DFT results

crystal, space group, case, functional, N(E) within ~0.4 eV of EF [states/eV per atom]
SnInSb2, R-3m, "substitutional Ga impurity at the In site (Ga_In), 1-in-7 replacement", SOGGA, 0.523